Simulation summary

formula & system & method & remark & FS segregation energy on the TiN side of the fracture with respect to substitutional solute in bulk CoSi (negative favors segregation) [eV] \\
\hline
Cl substituting for Si at the coincidence interface of B20 CoSi(001) with Ti-terminated TiN(111) & area per solute 1.15 nm², supercell with 6:15 surface cells, rotation angle 0°, in-plane strains in TiN of 1.5% and -2.4% & DFT (r2SCAN) & not checked against measurements; an idealized interface, with no sites tried inside the TiN; may not be fully relaxed; the host has moments that may be an artifact; the interface was relaxed in a higher electronic state; the conductor would break within itself first & -6.36 \\